Computed values

crystal, space group, system, method, remark, result
AgBaGe, P4/nmm, -, r²SCAN, -, ρ(300 K) 70.5 μΩ·cm
Bi₄Pd₄Zr₃, I-42m, -, HISS, -, computed Eg 0.68 eV
ordered Cd₀.₂₅Mg₀.₇₅Se₀.₂₅Te₀.₇₅, Amm2, -, PBEsol+D3(BJ), -, hole effective mass (harmonic mean over directions) 0.388 mₑ; G_Hill 11.94 GPa; Young's modulus E in the Hill approximation 32.79 GPa; polycrystalline Poisson's ratio ν (Hill average) 0.373; aggregate compressional wave velocity VP 3.665 km/s
ordered MoS₀.₅Se₀.₅Te, R3m, +1.2% isotropic strain within the (0001) plane, HSE, -, "computed direct gap Eg,dir 1.184 eV"
Sc2HfInC, P4/mmm, "+1.5% uniaxial strain along [110], other dimensions held", GGA-PBEsol, -, N(E) within ~0.2 eV of EF 0.413 states/eV per atom; strain energy per atom 2.856 meV atom⁻¹; stress along the uniaxial loading direction (positive for tension) 3.308 GPa
ordered Ge₀.₉Si₀.₁, R3m, -, GFN1-xTB (tight binding), -, wavenumber of the lowest-lying optical phonon at the Brillouin zone centre (negative if imaginary) 38.33 1/cm
ordered Cd₀.₇₅Mg₀.₂₅Se₀.₂₅Te₀.₇₅, R3m, -, r²SCAN, -, hole effective mass (harmonic mean over directions) 0.278 mₑ
Hf3Ru2Fe, P4/mmm, -, MACE-MPA-0 (machine-learned potential), -, V/N 16.5 Å³/atom
AlHf₂N, R-3m, -, SevenNet-0 (machine-learned potential), without LO-TO splitting, maximum zone-center phonon frequency (no LO-TO splitting) 417 1/cm
TaAl, P-6m2, -, LDA, -, V/N 16.5 Å³/atom
Sc₂PSe, P4/mmm, -, HSE, -, computed Eg 0.00 eV
ordered CdS₀.₂₅Se₀.₂₅Te₀.₅, I-42m, -, MACE-MPA-0 (machine-learned potential), -, elastic modulus C44 19.72 GPa; polycrystalline Poisson's ratio ν (Hill average) 0.344; aggregate compressional wave velocity VP 3.291 km/s; shear sound speed (polycrystalline) 1.605 km/s; Debye temperature from elastic constants 168.9 K
Zn₂Hg₂BeSe₅, I-4m2, uniaxial [100] strain of -1.2%, GGA-PBEsol, -, strain energy per atom 0.699 meV atom⁻¹; stress along the uniaxial loading direction (positive for tension) -0.797 GPa
Ga₂Mg, P6/mmm, -, GGA-PBEsol, -, bulk modulus 55 GPa
NbAg₂LiSe₄, P-42m, -, GGA-PBEsol, -, bulk modulus 18 GPa
SnCdCuAgSeS₃, P1, -1.5% isotropic strain within the (010) plane, r²SCAN, -, V/N 23.3 Å³/atom
MgTe, R-3m, uniaxial [11-20] strain of -3%, rev-vdW-DF2, without LO-TO splitting, maximum zone-center phonon frequency (no LO-TO splitting) 257 1/cm
PbSn₅O₈, P-1, -, r2SCAN+rVV10, -, formation energy -1.46 eV/atom
IBr, Cmcm, -, PET-MAD-S 1.6+D3(BJ) (machine-learned potential), -, V/N 37.1 Å³/atom
Ag2LaPtGa, I4mm, -, HSE, -, N(E) within ~0.2 eV of EF 0.334 states/eV per atom
ordered W₀.₅Mo₀.₅, P2₁/m, -, r²SCAN, -, a-axis lattice constant 2.738 Å; lattice parameter b 4.469 Å; cell length c 5.241 Å; density ρ 14.72 g/cm^3; mean NN distance 2.732 Å; average distance d_avg from Mo to the 8 nearest atoms 2.736 Å
PdSrH₄, Immm, under +1.5% shear between [001] and [100], r²SCAN, -, computed Eg 1.87 eV
GaRhFeZr, F-43m, -, MACE-MPA-0 (machine-learned potential), without LO-TO splitting, maximum zone-center phonon frequency (no LO-TO splitting) 199 1/cm
Al₆TaV, P4/mmm, -, PET-MAD-S 1.6 (machine-learned potential), -, wavenumber of the lowest-lying optical phonon at the Brillouin zone centre (negative if imaginary) 135.6 1/cm
ordered Zr₀.₅Ti₀.₅CoSi, Imma, -, r²SCAN, -, average distance d_avg from Ti to the 9 nearest atoms 2.710 Å
LaFClI, R3m, -1.5% biaxial strain in the (0001) plane, rVV10, -, V/N 27.2 Å³/atom
MgAuZn2, P4/mmm, -, SevenNet-0 (machine-learned potential), -, V/N 16.4 Å³/atom
Hf₄BN, Cmmm, -, r²SCAN, -, electron-phonon coupling strength λ 0.452; electronic mean free path at room temperature 4.123 nm
ordered In₀.₄Al₀.₆As₀.₆P₀.₄, R3m, "+1% biaxial strain parallel to (0001), zero out-of-plane strain", r²SCAN, -, wavenumber of the lowest-lying optical phonon at the Brillouin zone centre (negative if imaginary) 43.92 1/cm; average high-frequency dielectric constant 8.919; polarization-averaged long-wavelength refractive index 2.986
Cu₃Zr₂Si, R-3m, -, HSE, -, computed Eg 0.00 eV
double perovskite NbAlSr₂O₆, -, uniaxial [110] strain of -0.8%, r²SCAN, -, density ρ 5.524 g/cm^3; mean NN distance 2.079 Å; minimum first-shell coordination distance d_min of Sr 2.731 Å; longest Sr bond length in the first coordination shell 2.757 Å; average Poisson strain 0.190 %
AlHgSBr, Cm, lattice parameters set to HgAlSeBr values, HSE, -, "computed direct gap Eg,dir 2.988 eV"